Calculated properties

TiPtCu<sub>2</sub> (#63)
functional: SOGGA11
heat of formation: -0.43 eV atom⁻¹

KPt2P2 (I4/mmm)
functional: r2SCAN meta-GGA
heat of formation: -0.54 eV atom⁻¹

BeGaAlSe<sub>4</sub> (#82)
functional: BEEF-vdW
heat of formation: -0.75 eV atom⁻¹

Cu<sub>3</sub>In (#221)
functional: MS2
heat of formation: -0.01 eV atom⁻¹

Cd<sub>6</sub>Se<sub>4</sub>TeS (#8)
functional: r2SCAN meta-GGA
heat of formation: -0.73 eV atom⁻¹

AuInSb (#166)
functional: HSE06 hybrid DFT
heat of formation: -0.10 eV atom⁻¹

Sc<sub>3</sub>Co<sub>6</sub>In<sub>2</sub>Ga (#12)
functional: DFT-LDA
remark: doubtful: it includes the strain energy of another functional's geometry
heat of formation: -0.29 eV atom⁻¹

NaAlS2 (C2/c)
functional: PET-OMat-S (machine-learned potential)
heat of formation: -1.21 eV atom⁻¹

CaPdH<sub>6</sub> (#166)
functional: revTPSS
heat of formation: -0.13 eV atom⁻¹

K<sub>2</sub>SrPb<sub>2</sub>Se<sub>4</sub> (#12)
functional: HSE06 hybrid DFT
heat of formation: -1.14 eV atom⁻¹

MgCd2BeS4 (Pm)
functional: DFT (PBEsol)
heat of formation: -0.89 eV atom⁻¹

K<sub>2</sub>SnPbF<sub>6</sub> (#6)
functional: rev-vdW-DF2
remark: doubtful: it includes the strain energy of another functional's geometry
heat of formation: -2.60 eV atom⁻¹